Simulation summary

Calculations on Al₂WCN₂ in No. 156 (wavelength: 555, thickness: 200) with PBEsol, from the optical spectrum yield a plasma frequency of the conduction electrons of 2.66 eV.
Calculations on Hf₂Mn₃Ir in No. 166 with r2SCAN, from the optical spectrum yield a plasma frequency of the conduction electrons of 2.00 eV.
Calculations on Li₅Ge₃Sb in No. 38 with r2SCAN, from the optical spectrum yield a plasma frequency of the conduction electrons of 5.93 eV.
With r2SCAN, from the optical spectrum, we obtain for Ni3GeSi5 in P3m1 a plasma frequency of the conduction electrons of 5.34 eV.